Simulation summary

Ni2InGe in Fm-3m, #225 | RPBE | calculated bandgap 0.00 eV